Be₂InSi₂N₅ [Pc] by r²SCAN => theoretical density 4.61 g cm⁻³, energy above the convex hull of competing phases 66 meV/atom, cohesive energy of the solid 5.40 eV/atom
SrY₂BiSe₆ [P6₃/mcm] by r²SCAN => theoretical density 4.84 g cm⁻³, energy above the convex hull of competing phases 119 meV/atom, cohesive energy of the solid 4.33 eV/atom, Fermi-level density of states 0.49 per eV per atom
ZrV2O5 [Cmcm] by r²SCAN+U => theoretical density 4.61 g cm⁻³, energy above the convex hull of competing phases 290 meV/atom
MnIr₂O₅ [Pmn2₁] by r²SCAN+U => theoretical density 9.98 g cm⁻³, energy above the convex hull of competing phases 66 meV/atom, Fermi-level density of states 0.35 per eV per atom
MnRuAs [Pnma] by r²SCAN => theoretical density 8.52 g cm⁻³, cohesive energy of the solid 4.50 eV/atom, Fermi-level density of states 0.12 per eV per atom
TiV₂O₆ [Pmn2₁] by r²SCAN+U => theoretical density 4.48 g cm⁻³, energy above the convex hull of competing phases 14 meV/atom
ZrTi₂Si [I4₁/amd] by r²SCAN => theoretical density 5.06 g cm⁻³, energy above the convex hull of competing phases 18 meV/atom, cohesive energy of the solid 5.54 eV/atom, Fermi-level density of states 0.72 per eV per atom
rock-salt AgBr by r²SCAN+rVV10 => theoretical density 6.62 g cm⁻³, energy above the convex hull of competing phases -53 meV/atom, cohesive energy of the solid 2.76 eV/atom; vs experimental value: density = 6.47 g/cm³ (single crystal, 293 K), cohesive energy = 496.8 kJ/mol (enthalpy of atomisation at 298 K)
Pt3RhO5 [P1] by r²SCAN => theoretical density 11.42 g cm⁻³, energy above the convex hull of competing phases 80 meV/atom, cohesive energy of the solid 4.65 eV/atom, Fermi-level density of states 0.33 per eV per atom
ErRu3O9 [P-3m1] by r²SCAN => theoretical density 6.22 g cm⁻³, energy above the convex hull of competing phases 50 meV/atom
La₅Th₈PuAm [P3m1] by r²SCAN => theoretical density 10.07 g cm⁻³, energy above the convex hull of competing phases 29 meV/atom, cohesive energy of the solid 4.84 eV/atom, Fermi-level density of states 1.27 per eV per atom
Nb₃Ru [P4/mmm] by r²SCAN => theoretical density 9.44 g cm⁻³, energy above the convex hull of competing phases -23 meV/atom, cohesive energy of the solid 6.65 eV/atom, Fermi-level density of states 0.47 per eV per atom